{"compound": "β-tin Si", "space_group": "#141", "method": "OFR2", "reflectance at 589 nm [%]": 65.44, "refractive index at 589 nm": 4.183, "refractive index at 193 nm": 0.465, "extinction coefficient at 193 nm": 2.797, "experiment": "Si (Fd-3m): refractive index = 3.5 (mid-infrared)"}